Q: What does r2SCAN+rVV10 give for P-6m2 WC(11-20) on Fd-3m ScNi2(111)?
A: The separation work is 4.52 J m-2, the smallest cross-interface atomic separation is 1.98 Å and the contact potential difference Φ(film) − Φ(substrate) is -0.09 eV.

Task: estimate the DFT-HSE06 result for the Si₀.₅Ge₀.₅/Ge(001) heterojunction with an interfacial Ge or Si atom replaced by Be (sheet concentration of 1.55×10¹⁴ atoms/cm²) (remark: the alloy is an ordered stand-in).
Answer: impurity energy at the interface relative to the Ge interior 0.08 eV, E(solute at interface) − E(solute in bulk Si₀.₅Ge₀.₅) -0.49 eV and transfer energy from bulk Ge to bulk Si₀.₅Ge₀.₅ 0.57 eV